Computed values

InP (F-43m), ordered alloy with Si on 1 of 8 P sites, neutral In8P7Si cell of symmetry F-43m, in shear on (111) along [11-2], other stresses relaxed; r²SCAN; E_strain at shear strain γ = 21% 62.3 meV per atom; E_strain at shear strain γ = 24.5% 83.0 meV per atom; E_strain at shear strain γ = 28% 105.7 meV per atom; E_strain at shear strain γ = 31.5% 129.9 meV per atom; E_strain at shear strain γ = 35% 155.5 meV per atom; E_strain at shear strain γ = 38.5% 181.8 meV per atom